First-principles data

At the r²SCAN level, tetragonal GeReO$_{4}$ (space group I4$_{1}$md) shows an E$_{form}$ of -1.6 eV atom⁻¹.